Simulation summary

- thermal ALD of Rh on Rh(111) from Rh(C2H4)2(acac), then AlH3(N(CH3)3), doses: 10 Pa for 2 s then 100 Pa for 10 s, with 5 s purges, acac: acetylacetonate: a mean-field microkinetic model on optB88-vdW//rev-vdW-DF2 (worse than guessing on published processes) (remark: this model missed its lab check; the model has no sink for the precursor's carbon, so any that stays limits growth; the cycles deposit an excess of the co-reactant's metal, with solid RhAl favoured; the co-reactant alone keeps depositing its own metal) net growth per cycle (GPC) of Rh at 100 °C 0.0055 atoms/nm², net growth per cycle (GPC) of Rh at 200 °C 0.016 atoms/nm²